Simulation summary

LiThPt (P-62m, No. 189) by r2SCAN => magnetic moment 0.00 μB/atom